First-principles data

| Compound | System | Method | Remark | Thermochemical threshold energy at 0 K [eV] |
|---|---|---|---|---|
| gas-phase dissociative electron attachment e⁻ + W(SiMe3)F5 → WF5 + SiMe3⁻ | - | PBE0-D3(BJ)//ωB97X-D3(BJ) | not checked against measurements | 1.18 |
| gas-phase electron–MoH(CO)2 collision process yielding the Mo(CO)2⁺ fragment ion, a neutral H atom and 2 free electrons | - | CCSD(T)//ωB97X-D3(BJ) | not checked against measurements; some of this molecule's thresholds have a large triples correction | 9.63 |
| RhCl⁻ + NH2 channel of dissociative attachment to RhCl(NH2) in the gas phase | - | ωB97M-V//ωB97X-D3(BJ) | not checked against measurements; a ground state's spin is unsure; spin-contaminated | 0.86 |
| gas-phase dissociative electron attachment e⁻ + SnMe(OMe) → SnMe⁻ + OCH3 | - | CCSD(T)//ωB97X-D3(BJ) | not checked against measurements | 2.53 |
| electron-attachment-induced cleavage of vapor-phase ScH2(OH) into neutral ScH(OH) and the atomic hydrogen anion | - | r2SCAN-D4//ωB97X-D3(BJ) | not checked against measurements | 2.28 |
| gas-phase dissociative electron attachment e⁻ + GeH3(NMe2) → GeH3 + NMe2⁻ | - | r2SCAN-D4//ωB97X-D3(BJ) | not checked against measurements | 2.32 |
| the gas-phase dissociative electron attachment e⁻ + GaH(NH2) → Ga(NH2) + H⁻ | - | B2GP-PLYP-D3(BJ)//ωB97X-D3(BJ) | not checked against measurements | 0.74 |
| gas-phase ion-pair formation e⁻ + ZrCp2Cl → ZrCpCl⁺ + Cp⁻ + e⁻ | - | ωB97M-V//ωB97X-D3(BJ) | not checked against measurements | 8.99 |
| electron-induced dipolar dissociation (DD) of an isolated NiS molecule into Ni⁺ and S⁻ | - | CCSD(T)//ωB97X-D3(BJ) | not checked against measurements; some of this molecule's thresholds have a large triples correction | 9.04 |
| gas-phase dissociative ionization e⁻ + Ir(thd) → Ir + thd⁺ (rearranged) + 2 e⁻ | thd: 2,2,6,6-tetramethyl-3,5-heptanedionato | ωB97M-V//ωB97X-D3(BJ) | not checked against measurements; includes a large, rough spin-orbit shift | 9.24 |
| polar dissociation of an isolated PtBr(CO) molecule to PtBr⁻ and CO⁺ by electron impact | - | r2SCAN-D4//ωB97X-D3(BJ) | not checked against measurements; includes a large, rough spin-orbit shift | 14.51 |
| MnCl + Cl⁺ + 2e⁻ channel in the electron ionization of gas-phase MnCl2 | - | PBE0-D3(BJ)//ωB97X-D3(BJ) | not checked against measurements | 17.45 |
| Zr–F bond cleavage on electron attachment to gas-phase ZrF giving F⁻ and neutral Zr | - | ωB97M-V//ωB97X-D3(BJ) | not checked against measurements; a ground state's spin is unsure; an atom's spin-orbit lowering may be too small | 3.02 |
| the gas-phase dissociative electron attachment e⁻ + SnF(OH)2 → Sn(OH)2⁻ + F | - | B2GP-PLYP-D3(BJ)//ωB97X-D3(BJ) | not checked against measurements | 2.30 |
| gas-phase ion-pair formation e⁻ + SiBr(NMe2)2 → SiBr(NMe2)⁺ + NMe2⁻ + e⁻ | - | PBE0-D3(BJ)//ωB97X-D3(BJ) | not checked against measurements | 9.92 |
| the gas-phase dissociative ionization e⁻ + CH3CHF2 → CHF2CH2 + H⁺ + 2 e⁻ | parent molecule: 1,1-difluoroethane | r2SCAN-D4//ωB97X-D3(BJ) | - | 17.83 |